Calculated properties

SrSc4Ag5 (P4/mmm) by DFT-r2SCAN → formation enthalpy -0.23 eV per atom
Sn2Mo15S19 (P6_3/m) by DFT-r2SCAN → formation enthalpy -0.73 eV per atom
KTc(SO4)2 (R-3) by DFT-r2SCAN → formation enthalpy -1.58 eV per atom
CaCo2BP (I4mm) by DFT-r2SCAN → formation enthalpy -0.60 eV per atom
ordered YIn0.5Al0.5 (P4/mmm) by DFT-r2SCAN → formation enthalpy -0.51 eV per atom
cubic Laves phase NpRu2 by DFT-r2SCAN → formation enthalpy -0.22 eV per atom
La3Fe2Ge7 (Cmmm) by DFT-r2SCAN → formation enthalpy -0.53 eV per atom
V12CrSi3 (Pmmm) by DFT-r2SCAN → formation enthalpy -0.38 eV per atom
C2H12N6O6S2Zn (Fdd2) by r²SCAN+rVV10 → formation enthalpy -0.70 eV per atom
YbSb2O4Cl (P4/mmm) by DFT-r2SCAN → formation enthalpy -2.08 eV per atom
Sr6PuO8 (Fm-3m) by DFT-r2SCAN → formation enthalpy -3.08 eV per atom
Sc2RuGa2 (C2/m) by DFT-r2SCAN → formation enthalpy -0.62 eV per atom
La2CuSnSe5 (Cmc2_1) by r²SCAN+rVV10 → formation enthalpy -1.45 eV per atom
MgTiAl2 (P4/mmm) by DFT-r2SCAN → formation enthalpy -0.27 eV per atom
VNi12In3 (P4/mmm) by DFT-r2SCAN → formation enthalpy -0.10 eV per atom
K3Na2AgF9 (C2/m) by DFT-r2SCAN → formation enthalpy -2.35 eV per atom